First-principles data

## Ag2FeGeS4 (I-4)
r²SCAN results
mean onsite force constant of the silver atoms: 45 N/m
mean onsite force constant of the iron atoms: 131 N/m
mean onsite force constant of the germanium atoms: 231 N/m
mean onsite force constant of the sulfur atoms: 137 N/m

## Hf₂CN (R-3m)
r²SCAN results
mean onsite force constant of the hafnium atoms: 258 N/m
mean onsite force constant of the carbon atoms: 255 N/m
mean onsite force constant of the nitrogen atoms: 186 N/m

## Mn₂CrTaO₆ (R3)
r2SCAN+U results
mean onsite force constant of the manganese atoms: 137 N/m
mean onsite force constant of the chromium atoms: 331 N/m
mean onsite force constant of the tantalum atoms: 461 N/m
mean onsite force constant of the oxygen atoms: 208 N/m

## NbPd2 (Immm)
r²SCAN results
mean onsite force constant of the niobium atoms: 155 N/m
mean onsite force constant of the palladium atoms: 144 N/m

## LaRhO3 (Pnma)
r²SCAN results
mean onsite force constant of the lanthanum atoms: 181 N/m
mean onsite force constant of the rhodium atoms: 409 N/m
mean onsite force constant of the oxygen atoms: 175 N/m

## AgCuAl₂Te₄ (I-4)
r2SCAN+rVV10 results
mean onsite force constant of the silver atoms: 59 N/m
mean onsite force constant of the copper atoms: 61 N/m
mean onsite force constant of the aluminum atoms: 135 N/m
mean onsite force constant of the tellurium atoms: 128 N/m

## Sr₄Al₆O₁₂Te (I-43m)
r²SCAN results
mean onsite force constant of the strontium atoms: 95 N/m
mean onsite force constant of the aluminum atoms: 496 N/m
mean onsite force constant of the oxygen atoms: 288 N/m
mean onsite force constant of the tellurium atoms: 43 N/m

## monoclinic HfMo₂O₈ (C2/c)
r²SCAN results
mean onsite force constant of the hafnium atoms: 317 N/m
mean onsite force constant of the molybdenum atoms: 831 N/m
mean onsite force constant of the oxygen atoms: 270 N/m